First-principles data

RhMnB (Pnma, No. 62) / r2SCAN / volume: 11.4 Å³/atom
Ir₂CoNiO₆ (R3, No. 146) / r²SCAN+U / volume: 10.4 Å³/atom
GaBi₃Te₆ (P-3m1, No. 164) / r²SCAN+rVV10 / volume: 31.8 Å³/atom
Mg₂Cu₂O₃ (Cmm2, No. 35) / r2SCAN / volume: 10.0 Å³/atom
GaBa₂O₃ (P-31m, No. 162) / r2SCAN / volume: 18.5 Å³/atom
Ta₆ScGe (Pmma, No. 51) / r2SCAN / volume: 18.4 Å³/atom
IrZrYO₆ (P2₁/c, No. 14), no spin / r2SCAN / volume: 12.2 Å³/atom
Ru₂MgO₅ (C2/m, No. 12) / r2SCAN / volume: 10.5 Å³/atom
VTa₂ (Cmmm, No. 65) / r²SCAN+rVV10 / volume: 16.6 Å³/atom
LiK₂RbGe₃Si (Pmn2₁, No. 31) / r2SCAN / volume: 30.7 Å³/atom
Ga₂OC₂N₄ (P-3c1, No. 165) / r²SCAN+rVV10 / volume: 10.6 Å³/atom
Sr₅GeAs₂ (Pnma, No. 62) / r2SCAN / volume: 34.4 Å³/atom